First-principles data

the gas-phase dissociative electron attachment e⁻ + CF3CF=CH2 → CH2CFCF2⁻ + F, parent molecule: 2,3,3,3-tetrafluoropropene by r²SCAN-D4//ωB97X-D3(BJ) (remark: not checked against measurements) -> thermochemical threshold energy at 0 K 3.81 eV